| Compound | Space group | Case | Functional | Formation energy [eV] |
|---|---|---|---|---|
| ordered In0.5Ga0.5P0.75As0.25 | Pm | In_{Ga}^0 (site 2 of 4), 32-atom supercell, elemental reference states | SevenNet-0 (machine-learned potential) | 0.39 |
| MgTiNi | P4/nmm | V_{Mg}^0, 24-atom supercell, elemental reference states | GGA-PBEsol | 1.62 |